DFT results

Task: estimate the r2SCAN+rVV10 result for the (331) surface of InN (F-43m).
Answer: surface energy γ 2.04 J m⁻²